First-principles data

| formula | symmetry | system | theory | change in total cell magnetization due to one vacancy [Bohr magnetons] |
|---|---|---|---|---|
| MgAlBO$_{4}$ | Pnma | neutral B vacancy defect | r²SCAN+rVV10 | 3 |
| zinc-blende GeSi | F-43m | neutral Si vacancy | r²SCAN | 0.00 |
| UZrC2 | R-3m | neutral C vacancy | LDA | 0.00 |
| Zr$_{3}$Zn$_{3}$N | Fd$\bar{3}$m | neutral N vacancy defect | r²SCAN | 0.00 |